Calculations on an O atom (bonded to 3 In and 1 Ga at 1.84 to 2.61 Å) in InGaZnO4 (amorphous, low density, 5.53 g/cm³) (defect-free, quenched sample 5) with r²SCAN with semicore states (remark: such values missed their lab check; a learned potential made the glass) yield a NQCC C_Q for ¹⁷O of 3.58 MHz.